FeCu$_{2}$SiSe$_{4}$ (I$\bar{4}$2m) by r2SCAN meta-GGA → largest atomic moment 3.28 μB, magnetisation 0.00 T, lead of parallel spins over the best other order -15 meV per magnetic atom
WNb$_{7}$Ba$_{8}$O$_{28}$ (P1) by r2SCAN meta-GGA (remark: the magnetic order is undecided) → largest atomic moment 0.24 μB, magnetisation 0.01 T